Simulation summary

* GePbSe<sub>2</sub> (R3m): hybrid DFT (HSE06) calculated minimum direct band gap 0.67 eV
* Hf2ClF7 (Pm): rev-vdW-DF2 calculated minimum direct band gap 4.44 eV
* GePbS<sub>3</sub> (Cmc2<sub>1</sub>): r²SCAN+rVV10 calculated minimum direct band gap 2.02 eV; vs lab value: GePbS3 (monoclinic, P21/c): band gap = 2.57 eV
* KAuI2 (I-42m): hybrid DFT (HSE06) calculated minimum direct band gap 3.52 eV, calculated band gap with SOC 2.91 eV
* Cl<sub>6</sub>LuScY<sub>2</sub> (Cm): hybrid DFT (HSE06) calculated minimum direct band gap 1.34 eV
* AsNaTe<sub>2</sub> (R-3m): hybrid DFT (HSE06) calculated minimum direct band gap 1.54 eV
* CuGaI4 (I-4): hybrid DFT (HSE06) calculated minimum direct band gap 2.91 eV
* Ru<sub>5</sub>Sb<sub>2</sub>Ti<sub>4</sub> (P-3m1): DFT (r2SCAN) calculated minimum direct band gap 0.23 eV